Computed values

1. ordered Zr3Si2Se0.25S0.75(001) surface (Pmm2): the study of adsorption in BEEF-vdW (on RPBE's structures) BEEF-vdW ensemble uncertainty in the O adsorption energy 0.32 eV
2. Nb2N3(100) surface (Pnma), slab: large: the study of adsorption in BEEF-vdW (on RPBE's structures) BEEF-vdW ensemble uncertainty in the O adsorption energy 0.24 eV
3. LaNiIrAs2(112) surface (P4/nmm): the study of adsorption in BEEF-vdW (on RPBE's structures) BEEF-vdW ensemble uncertainty in the O adsorption energy 0.26 eV, σ(E_ads) of CO from the BEEF-vdW ensemble 0.14 eV, BEEF-vdW ensemble spread of the difference between the O* and CO* binding energies 0.36 eV
4. Pt2GaGe(110) surface (Pmc2_1), slab: large: the study of adsorption in BEEF-vdW (on RPBE's structures) BEEF-vdW ensemble uncertainty in the O adsorption energy 0.54 eV, σ(E_ads) of CO from the BEEF-vdW ensemble 0.13 eV, BEEF-vdW ensemble spread of the difference between the O* and CO* binding energies 0.61 eV